First-principles data

| Compound | Space group | Case | Theory | Remark | r²SCAN co-adsorption energy of adjacent H2 fragments [eV] |
|---|---|---|---|---|---|
| MnRh2Ga2Al2 | P4mm, #99 | (001)-oriented surface | r2SCAN meta-GGA | on the second side of (001), next to Ga and Mn | -0.92 |
| Rh7Au5Be10 | Amm2, #38 | (001)-oriented surface | r2SCAN meta-GGA | on the RhAu side of (001), next to Au and Rh | -0.67 |
| Sr3Si2C12 | P-6m2, #187 | (0001)-oriented surface | r2SCAN meta-GGA | on the Sr side of (0001), next to Sr | -1.66 |
| Zn38PtGeTe40 | Pm, #6 | (010)-oriented surface | r2SCAN meta-GGA | on the Zn2PtGeTe4 side of (010), next to Pt | -0.59 |
| Y5Ge3 | P63/mcm, #193 | (0001)-oriented surface | r2SCAN meta-GGA | on (0001), next to Y | -2.32 |
| Ca5Tc6O24 | C2, #5 | (010)-oriented surface | r2SCAN meta-GGA | on the first side of (010), next to Ca, O and Tc | 0.80 |
| BaLa2MnO5 | I4/mcm, #140 | (102)-oriented surface | r2SCAN meta-GGA | on (102), next to Mn | 0.28 |
| LiNiSn | Pnma | (101) surface | r2SCAN meta-GGA | on (101), next to Ni | -0.87 |